First-principles data

1. Ca4Ag4Te4I3Cl (Cm): r2SCAN+D3(BJ) (remark: doubtful: the cell and its end members may not have kept one structure) enthalpy of mixing ΔH_mix from the R-3m end members CaAgTeI and CaAgTeCl 8.166 meV/atom